Calculated properties

DFT (PBEsol) predicts that the (100) face of CaTi$_2$WO$_8$ (C2/m, monoclinic) (d$_{slab}$ = 3.5 Å) has a γ$_{surf}$ of 1.52 J/m^2.